With SevenNet-l3i5 (machine-learned potential), we obtain for Br$_{4}$CdNa$_{2}$ (No. 65) ([001] axis strained by -2.25%, remaining dimensions unchanged) an E$_{strained}$ − E$_{unstrained}$ of 1.631 meV/atom and a uniaxial stress (+ tensile, − compressive) of -0.768 GPa.
Calculations on BaSb$_{3}$ (No. 14) with HSE06 yield a shortest bond length from Ba to its first coordination sphere of 3.599 Å and a longest center-to-vertex distance in the Ba coordination polyhedron of 3.877 Å.
With EAM (force field), we obtain for Fe2Pt2Ni3 (Cmmm) (+0.5% uniaxial strain along [100]) an atomic volume of 11.8 Å³ per atom.
Calculations on Cl$_{6}$PtRa (No. 166) (+0.75% (0001) biaxial strain) with HSE06 yield a lattice strain perpendicular to the (0001) planes of -0.352 %.
Calculations on Ba4Cu2Au (P1) (P1 order) with r2SCAN yield an atomic volume of 39.0 Å³ per atom.
Calculations on GaLa$_{2}$O$_{6}$Sc (No. 12) with r2SCAN+rVV10 yield an atomic volume of 12.4 Å³ per atom.
With r2SCAN, we obtain for PbSe$_{5}$Sn$_{4}$ (No. 12) (-1.2% (001) biaxial strain) a longest center-to-vertex distance in the Pb coordination polyhedron of 3.068 Å and a lattice strain perpendicular to the (001) planes of 0.853 %.
With r2SCAN, we obtain for Fe$_{6}$NiPt$_{5}$ (No. 71) (+2% (100) biaxial strain) a net spin moment of 1.78 Bohr magnetons per atom.